DFT results

* CsKCAs2 in #12, superlattice with a 4 + 4 repeat: HSE (remark: doubtful) hole effective mass (harmonic mean over directions) 1.140 m_0
* Pb2Sn2TeSSe2 in #8, superlattice with a 2 + 2 repeat: rev-vdW-DF2 hole effective mass (harmonic mean over directions) 0.174 m_0
* Zn2HfSnO6 in #146, superlattice with a 1 + 1 repeat: MS-B86bl (remark: doubtful) hole effective mass (harmonic mean over directions) 3.513 m_0
* LaGaTeSe in #6, superlattice with a 2 + 2 repeat: MS-PBEl hole effective mass (harmonic mean over directions) 0.356 m_0, median of the energy distribution of optical transitions 3.415 eV
* GaVO4 in #13: GGA-PBEsol (remark: doubtful) hole effective mass (harmonic mean over directions) 1.026 m_0
* LiHg2InSe2S2 in #81, superlattice with a 2 + 2 repeat: AM05 hole effective mass (harmonic mean over directions) 0.298 m_0
* BeHgSiGeAs4 in #82, superlattice with a 3 + 3 repeat: EV93 hole effective mass (harmonic mean over directions) 0.159 m_0
* LaLuO3 in P2/m, 1 + 1 superlattice: GGA-PBEsol hole effective mass (harmonic mean over directions) 1.773 m_0, G_Hill 45.29 GPa, Young's modulus (Voigt–Reuss–Hill average) 122.1 GPa, Poisson's ratio (Voigt–Reuss–Hill average) 0.347, longitudinal wave velocity of the polycrystalline aggregate 4.812 km/s, isotropic aggregate VS 2.326 km/s
* ordered Si0.5Ge0.5O2 in #82, superlattice with a 1 + 1 repeat: HSE (remark: doubtful: two programs disagree under PBEsol) hole effective mass (harmonic mean over directions) 4.673 m_0
* K6OSe2 in P-3m1: DFT-LDA hole effective mass (harmonic mean over directions) 1.073 m_0, median of the energy distribution of optical transitions 5.084 eV
* SrCdBiH in #129: mTASK hole effective mass (harmonic mean over directions) 0.366 m_0, median of the energy distribution of optical transitions 4.144 eV
* Ti2Ru3Bi2 in #160: GLLB-SC hole effective mass (harmonic mean over directions) 0.476 m_0
* CsHTe in #11: r²SCAN hole effective mass (harmonic mean over directions) 0.847 m_0
* CsRhS2 in #166: HISS hole effective mass (harmonic mean over directions) 0.958 m_0
* Li2Nb2FeRuPb2 in #115, superlattice with a 1 + 1 repeat: r²SCAN hole effective mass (harmonic mean over directions) 0.962 m_0
* ordered Al0.5Ga0.5N in #156, superlattice with a 2 + 2 repeat: DFT-LDA hole effective mass (harmonic mean over directions) 0.657 m_0
* CsSnI3 in R3m: GGA-PBEsol (remark: doubtful: the k-mesh, or the interpolation on it, may be too coarse) hole effective mass (harmonic mean over directions) 0.065 m_0
* Ca2MoSeO8 in P2/c, 2 + 2 superlattice: HSE hole effective mass (harmonic mean over directions) 2.440 m_0
* SrInSnH in #156: TASK hole effective mass (harmonic mean over directions) 0.103 m_0
* ordered Sr0.5Ca0.5O in #166, superlattice with a 1 + 1 repeat: rSCAN hole effective mass (harmonic mean over directions) 0.879 m_0
* Al2NbVO8 in #216, superlattice with a 1 + 1 repeat: GGA-PBEsol hole effective mass (harmonic mean over directions) 1.552 m_0
* Cu2AlGaO4 in P-6m2, 2 + 2 superlattice: r²SCAN (remark: doubtful: two programs disagree under PBEsol) hole effective mass (harmonic mean over directions) 3.184 m_0
* tetragonal BaO2 in I4/mmm: GGA-PBEsol (remark: doubtful: two programs disagree under PBEsol) hole effective mass (harmonic mean over directions) 2.926 m_0
* AgC2N3 in #63: EV93 (remark: doubtful) hole effective mass (harmonic mean over directions) 1.220 m_0
* MgZnPN3 in Cm, 2 + 2 superlattice: HSE hole effective mass (harmonic mean over directions) 1.979 m_0
* MgGa2Se4 in #111: HSE (remark: doubtful) hole effective mass (harmonic mean over directions) 0.769 m_0
* RbBrF in I4/mmm: GGA-PBEsol hole effective mass (harmonic mean over directions) 2.213 m_0
* ScSeF in #129: DFT-LDA hole effective mass (harmonic mean over directions) 0.438 m_0
* Na2SrCaSb2 in P-4m2, 1 + 1 superlattice: HSE (remark: doubtful) hole effective mass (harmonic mean over directions) 2.694 m_0
* SrLiCuO2 in #74, superlattice with a 1 + 1 repeat: GGA-PBEsol hole effective mass (harmonic mean over directions) 0.794 m_0
* CsZnAs in #194: r²SCAN hole effective mass (harmonic mean over directions) 0.135 m_0, G_Hill 23.26 GPa, Young's modulus (Voigt–Reuss–Hill average) 56.80 GPa, elastic constant C11 87.76 GPa, elastic constant C12 24.94 GPa, elastic constant C13 8.77 GPa
* Ag2AlGaO4 in R-3m, 1 + 1 superlattice: HSE (remark: doubtful) hole effective mass (harmonic mean over directions) 0.750 m_0